Task: estimate the r2SCAN meta-GGA result for Cu2GeTe2Se in No. 9.
Answer: modulus of rigidity 25 GPa and modulus of elasticity 66 GPa

Task: estimate the r2SCAN meta-GGA result for Sc7Ni2Te2 in Imm2.
Answer: modulus of rigidity 39 GPa and modulus of elasticity 101 GPa

Measurements on Ca3Al2O6 (Pa-3) find a Young's modulus of 145 GPa.
Q: What does r2SCAN meta-GGA give for Ca3Al2O6 in R-3?
A: The modulus of rigidity is 57 GPa and the modulus of elasticity is 146 GPa.

Measurements on ZnO (hexagonal, P63mc) find a shear modulus of 45 GPa (293 K, polycrystal average from single-crystal data). Measurements on ZnO (wurtzite, P63mc) find a Young's modulus of 124 GPa.
Q: What does r2SCAN meta-GGA give for zinc oxide in No. 186?
A: The modulus of rigidity is 41 GPa and the modulus of elasticity is 113 GPa.

Q: What does r2SCAN meta-GGA give for Th6Mn23 in No. 225?
A: The modulus of rigidity is 52 GPa and the modulus of elasticity is 125 GPa.

Q: What does r2SCAN meta-GGA give for Pd14AlSn in No. 123?
A: The modulus of rigidity is 45 GPa and the modulus of elasticity is 126 GPa.

Q: What does r2SCAN meta-GGA give for AgSnTe2 in P4/mmm?
A: The modulus of rigidity is 22 GPa and the modulus of elasticity is 58 GPa.

Task: estimate the r2SCAN+rVV10 result for Ca3N in No. 193.
Answer: modulus of rigidity 14 GPa and modulus of elasticity 36 GPa

Q: What does r2SCAN meta-GGA give for Cu2CdSiSeS3 in No. 8?
A: The modulus of rigidity is 30 GPa and the modulus of elasticity is 79 GPa.

Task: estimate the r2SCAN meta-GGA result for YHfSn in No. 129.
Answer: modulus of rigidity 42 GPa

Q: What does r2SCAN+U give for Fe2Sc4O9 in No. 165?
A: The modulus of rigidity is 86.5 GPa and the modulus of elasticity is 226 GPa.

Q: What does r2SCAN meta-GGA give for copper metavanadate in No. 2?
A: The modulus of rigidity is 30 GPa and the modulus of elasticity is 72 GPa.